Computed values

Formula; Space group; Case; Functional; Result
CsAcGeSe4; P2_1; -; r2SCAN; volume 34 Å³/atom
LiTaN2; R-3m; -; r2SCAN; formation energy -1.2 eV/atom
SnTaS2; P6_3/mmc; -; r2SCAN; "lowest plasma frequency of any direction 2.54 eV; highest plasma frequency of any direction 5.00 eV; root-mean-square Fermi velocity 8.27 10⁵ m/s; resistivity times mean free path 25.3 10⁻¹⁶ Ω m²; resistivity times mean free path, along the best axis 19.3 10⁻¹⁶ Ω m²; resistivity times mean free path, along the worst axis 65.4 10⁻¹⁶ Ω m²"
LaMg2Ni; Cmcm; -; anisotropic Eliashberg theory in PBEsol; superconducting temperature by anisotropic Eliashberg theory 0.3 K
Ba2ZnAs2; Ibam; temperature: 300; Boltzmann equation in PET-MAD, on a structure that the potential relaxed and DFT didn't; "share of the lattice thermal conductivity that is tunnelling between modes at 300 K by the Boltzmann equation in a learned potential 11 %; share of the heat-carrying phonons' scattering that is by four-phonon collisions at 300 K by the Boltzmann equation in a learned potential 6 %; free path beyond which half of the heat is carried at 300 K by the Boltzmann equation in a learned potential 11.4 nm"
Sm2Zr3F16; P422; -; r2SCAN; static dielectric constant 12
Cs2RuONI5; Pnma; -; r2SCAN+rVV10; volume 36 Å³/atom
TeO3; R-3c; element: Te; a learned potential, harmonic, on a structure that the potential relaxed and DFT didn't; "lowest optical phonon at Γ (negative if imaginary) by a learned potential 235 cm⁻¹; highest phonon at Γ without the LO shift by a learned potential 900 cm⁻¹; lowest phonon among the waves that double the cell (negative if imaginary) by a learned potential 98 cm⁻¹; most imaginary phonon (negative, or 0 if there is none) by a learned potential 0 cm⁻¹; top of the phonon spectrum by a learned potential 943 cm⁻¹; mean phonon frequency by a learned potential 443 cm⁻¹"
NaScS2; I4_1/amd; -; r2SCAN; "density 2.80 g/cm³; energy above competing phases 86 meV/atom; cohesive energy 4.69 eV/atom"
KBaAlF6; P6_3mc; -; r2SCAN; "highest vibration at Γ, without the longitudinal shift 651 cm⁻¹; frequency of the strongest infrared line 593 cm⁻¹; share of the strongest infrared line in the strength of all 37 %; strength of the strongest infrared line 809 km/mol per formula unit; strength per volume of all the infrared lines 17.26 km/mol per Å³"
skutterudite cobalt triphosphide; -; -; r2SCAN, quasi-harmonic to first order; "mean linear thermal expansion at 300 K by r2SCAN 5.9 10⁻⁶/K; mean linear thermal expansion from 300 to 1000 K by r2SCAN 7.0 10⁻⁶/K; mean Grüneisen parameter at 300 K by r2SCAN 1.16; thermal pressure coefficient at 300 K by r2SCAN 2.70 MPa/K"
KNa2B3O6; P1; -; r2SCAN, of the electrons alone, at long wavelengths; "refractive index 1.535; birefringence 0.106"